First-principles data

* Bi2O2(C2O4) (space group I-42m): HSE06 with spin-orbit coupling conduction-band-edge spin splitting calculated with HSE06 185 meV, HSE06+SOC band gap 3.04 eV, HSE06 VB-edge uniaxial spin fraction 82 %, spin splitting at the top of the valence band with the HSE06 hybrid functional 2 meV, linear spin-splitting coefficient at the valence band maximum (HSE06) 0.11 eV Å, difference between the minimum direct gap and the fundamental gap (HSE06+SOC) 0.21 eV
* PbSnS2 (space group Pmc2_1): HSE06 with spin-orbit coupling conduction-band-edge spin splitting calculated with HSE06 501 meV, HSE06+SOC band gap 0.70 eV, spin splitting at the top of the valence band with the HSE06 hybrid functional 0.000 meV, linear spin-splitting coefficient at the valence band maximum (HSE06) 0.05 eV Å, difference between the minimum direct gap and the fundamental gap (HSE06+SOC) 0.34 eV, valley splitting Δ_v of the valence band edge at the HSE06 level 0.000 meV; vs expt.: PbSnS2 (Pnma): optical gap 1.05 eV
* CO2-III (space group Cmce): HSE06 with spin-orbit coupling conduction-band-edge spin splitting calculated with HSE06 0.000 meV, HSE06+SOC band gap 8.27 eV, spin splitting at the top of the valence band with the HSE06 hybrid functional 0.000 meV, linear spin-splitting coefficient at the valence band maximum (HSE06) 0.00 eV Å, HSE06 linear spin-splitting constant α_CBM 0.00 eV Å, difference between the minimum direct gap and the fundamental gap (HSE06+SOC) 0.48 eV
* Sr6BiS2ClF10 (space group I4mm): HSE06 with spin-orbit coupling conduction-band-edge spin splitting calculated with HSE06 76 meV, HSE06 linear spin-splitting constant α_CBM 1.86 eV Å, proportion of Rashba-type spin texture at the CB edge calculated with HSE06 16 %, HSE06 single-axis weight of the spin polarisation at the bottom of the conduction band 87 %, overall proportion of CBM spin polarization along one axis from HSE06 50 %, valley splitting Δ_v of the valence band edge at the HSE06 level 0.000 meV
* SnC2NH8I3 (space group Pm): HSE06 with spin-orbit coupling conduction-band-edge spin splitting calculated with HSE06 69 meV, HSE06 linear spin-splitting constant α_CBM 1.52 eV Å, proportion of Rashba-type spin texture at the CB edge calculated with HSE06 48 %, HSE06 single-axis weight of the spin polarisation at the bottom of the conduction band 100 %, overall proportion of CBM spin polarization along one axis from HSE06 73 %, valley splitting Δ_v of the valence band edge at the HSE06 level 0.000 meV
* Bi5Sb3C6H12Te10Cl4 (space group P1): HSE06 with spin-orbit coupling conduction-band-edge spin splitting calculated with HSE06 20 meV, HSE06 linear spin-splitting constant α_CBM 1.03 eV Å, proportion of Rashba-type spin texture at the CB edge calculated with HSE06 98 %, HSE06 single-axis weight of the spin polarisation at the bottom of the conduction band 55 %, overall proportion of CBM spin polarization along one axis from HSE06 51 %, valley splitting Δ_v of the valence band edge at the HSE06 level 0.000 meV
* Rb4Ba3Bi(CO3)4SeF3 (space group Pmm2): HSE06 with spin-orbit coupling conduction-band-edge spin splitting calculated with HSE06 650 meV, HSE06 linear spin-splitting constant α_CBM 8.21 eV Å, proportion of Rashba-type spin texture at the CB edge calculated with HSE06 70 %, HSE06 single-axis weight of the spin polarisation at the bottom of the conduction band 96 %, overall proportion of CBM spin polarization along one axis from HSE06 96 %, valley splitting Δ_v of the valence band edge at the HSE06 level 0.000 meV
* PbAl9P9Te2S36 (space group P1): HSE06 with spin-orbit coupling conduction-band-edge spin splitting calculated with HSE06 290 meV, HSE06 linear spin-splitting constant α_CBM 1.39 eV Å, proportion of Rashba-type spin texture at the CB edge calculated with HSE06 1 %, HSE06 single-axis weight of the spin polarisation at the bottom of the conduction band 69 %, overall proportion of CBM spin polarization along one axis from HSE06 69 %, valley splitting Δ_v of the valence band edge at the HSE06 level 0.000 meV